| crystal | space group | system | theory | remark | result |
|---|---|---|---|---|---|
| Co5Pd3 | P3m1 | (11-20) surface, 3.9 Å film | DFT (PBEsol) | - | DOS near E_F (about ±0.2 eV) 1.214 states/eV per atom; spin polarization ratio near the Fermi energy -70.98 %; largest atomic spin magnetic moment 2.010 Bohr magnetons |
| In4 S1 Se3 | - | 2D sheet | DFT (r2SCAN) | doubtful | valence band maximum below the vacuum level 6.33 eV |
| Ag2 Cu1 Mg1 | I-4m2 | - | DFT (PBEsol) | - | wavenumber of the lowest-lying optical phonon at the Brillouin zone centre (negative if imaginary) 115.3 cm^-1 |
| La2Fe2Al2C | C2/m | - | DFT (PBEsol) | - | V/N 18.1 A^3/atom |
| Cd2 Hg3 S3 Se2 | Imm2 | As_Se (site 2 of 2), 1 out of 6 | PET-OMat-S+D3(BJ) (machine-learned potential) | - | energy of substitution 1.53 eV |
| Al6 As5 P1 | P-4m2 | V_As⁰ (site 1 of 3), vs. pure elements, 48 atoms/cell | DFT (r2SCAN) | - | formation energy 4.57 eV |
| Ge2 Ni1 | Fm-3m | - | DFT (r2SCAN) | - | DOS near E_F (about ±0.2 eV) 0.343 states/eV per atom; average Fermi velocity 8.359 10⁵ m/s |
| Cs1 Sb1 Sn1 | C2/m | V_Sn⁰, vs. pure elements, 36 atoms/cell | DFT (PBEsol) | - | formation energy 0.81 eV |
| Al3 Ru2 | I4/mmm | As_Al (next to 6 Al and 8 Ru), 16.7% As doping | WC | doubtful: the average over energy may be far from the value at the Fermi level itself, and can even change the other way | DOS near E_F (about ±0.4 eV) 0.354 states/eV per atom |
| Cd3 Mg1 S3 Se1 | Pm | Hᵢ⁰, supercell of 32 atoms | hybrid DFT (HSE06) | - | computed width of the largest electronic gap close to E_F 2.114 eV; computed energy separation between the highest filled and lowest empty states 0.000 eV |
| Al1 C2 N2 Nb3 | P3m1 | Al_Nb⁰ (next to 1 C and 3 N), supercell of 32 atoms | DFT (r2SCAN) | - | average outward relaxation of the first-neighbor shell around the defect -0.146 angstrom; maximum displacement of a host atom from its unrelaxed position 0.229 angstrom |
| Ru5CoAl6 | P4/mmm | neutral Ru vacancy (site 1 of 3), 24-atom cell, from the pure elements | hybrid DFT (HSE06) | doubtful: it includes the strain energy of another functional's geometry | formation energy 1.56 eV |